Simulation summary

formula & symmetry & system & theory & remark & relative decrease in lattice thermal conductivity κ$_L$ at 300 K [%] & excess thermal resistivity at 300 K [m K/kW] \\
\hline
4H-silicon carbide & P6$_3$mc & Fe$_{\mathrm{i}}$, 4H structure, charge state +2, defect density 1e20 cm^-3, orientationally averaged, electron-phonon scattering not included & HSE06 (partly with r2SCAN force constants) + T-matrix and Boltzmann transport & the same calculation in r2SCAN missed its lab check on dopants that give free carriers; the defect's scattering is probably a little low & 51 & 2.2 \\
cubic diamond (carbon) & - & Na$_{\mathrm{C}}$, 1×10^20 uncharged defects per cm³, each with 3 unpaired electrons & PBEsol (partly with r2SCAN force constants) + T-matrix and Boltzmann transport & the same calculation in r2SCAN missed its lab check; leaves out scattering by the defect's spin or reorientation; from a small supercell, whose images affect the defect strongly; rough, as a distortion around the defect is nearly unstable & 77 & 1.5 \\
magnesium oxide (MgO) & - & Se$_{\mathrm{O}}$, neutral charge state, defect density 1×10²⁰ cm⁻³ & HSE06 (partly with r2SCAN force constants) + T-matrix and Boltzmann transport & the same calculation in r2SCAN missed its lab check & 31 & 8.1 \\
rhombohedral indium gallium zinc oxide (ZnInGaO$_4$) & R3m & P$_{\mathrm{Zn}}$, orientationally averaged, ordered configuration, 1×10²⁰ cm⁻³ defects in the +3 charge state, without scattering by free carriers & PBEsol (partly with r2SCAN force constants) + T-matrix and Boltzmann transport & the same calculation in r2SCAN missed its lab check on dopants that give free carriers; the defect's scattering is probably a little low; the real, disordered material conducts heat much less well; probably a little high, from the phonon mesh & 30 & 19 \\
aluminum nitride (AlN) & - & Pt$_{\mathrm{Al}}$, charge state 0, 3 unpaired spins, defect concentration 1e20 cm⁻³, isotropic average & r2SCAN + T-matrix and Boltzmann transport & this method missed its lab check; leaves out scattering by the defect's spin or reorientation & 65 & 5.3 \\
monoclinic gallium oxide & - & Fe$_{\mathrm{Ga}}$, neutral defect with 5 unpaired electrons on the octahedrally coordinated Ga site, at 1×10²⁰ cm⁻³, orientation-averaged & PBEsol (partly with r2SCAN force constants) + T-matrix and Boltzmann transport & the same calculation in r2SCAN missed its lab check; leaves out scattering by the defect's spin or reorientation; the change in the bonds probably reaches beyond the atoms calculated; probably a little high, from the phonon mesh & 0.83 & 0.49 \\